First-principles data

We ran GGA-PBEsol on Al2YSi2 in P-3m1, trigonal (remark: doubtful) and found that its ρλ product along [001] is 93.46 10⁻¹⁶ Ω m². We ran GGA-PBE on Mo2Ta in I4/mmm, tetragonal (on the lattice of WMo2) and found that its ρλ product along [001] is 9.397 10⁻¹⁶ Ω m². When hexagonal close-packed Re is calculated with PBE+rVV10L, the ρλ product along [001] is 4.567 10⁻¹⁶ Ω m². When Nb2ZrCN2 in P-3m1, trigonal is calculated with GGA-PBE, the ρλ product along [001] is 8.609 10⁻¹⁶ Ω m².